Computed values

Formula & System & Functional & Remark & Result \\
\hline
freestanding (011)-oriented ZrO$_2$ thin film 8 cation layers thick, cut from the ferroelectric orthorhombic Pca2_1 phase & bulk P ∥ c, 1×2 cell, 3 × [F⁻(ads) on the +P face, substitutional F_O on the −P face] per 76 Å² cell & r²SCAN on r²SCAN+rVV10 geometries & not checked against measurements; includes the effect of the field from its faces' net charge; it may have no barrier to the lower form; only metastable & area-normalized excess energy ΔE/2A (average of both faces, relative to the crystal and free HF and H$_2$O at 0 K) 0.650 J m⁻²; E$_{form}$ referenced to monoclinic P21/c bulk and free molecular HF and H$_2$O at 0 K 241.9 meV per cation \\
free-standing (110) slab of tetragonal (P42/nmc) Hf$_{0.5}$Zr$_{0.5}$O$_2$ with 5 cation layers & hkl relative to a 3.6 Å × 3.6 Å × 5.2 Å cell, alternating Hf and Zr cation planes, unpassivated & LDA on r²SCAN+rVV10 geometries & not checked against measurements; the film left that phase as it relaxed, and what it became depends on the search & surface excess energy per unit area relative to the parent crystal, averaged over both sides 1.615 J m⁻²; ΔE vs. bulk monoclinic (P21/c) 613.4 meV per cation; abs(E$_{vac}$(top face) − E$_{vac}$(bottom face)) 0.08 eV \\
unsupported (101) thin film of polar orthorhombic HfO$_2$ (space group Pmn21) with a thickness of 2 metal-atom layers & indices referred to a 3.4 × 5.1 × 3.8 Å cell, clean surfaces, faces labeled by the as-cut polarization & r²SCAN+rVV10 & not checked against measurements; the film left that phase as it relaxed, and what it became depends on the search & surface excess energy per unit area relative to the parent crystal, averaged over both sides 1.621 J m⁻²; ΔE vs. bulk monoclinic (P21/c) 1431.6 meV per cation; electron potential energy in vacuum outside the positive polar surface minus that outside the negative one 0.00 eV \\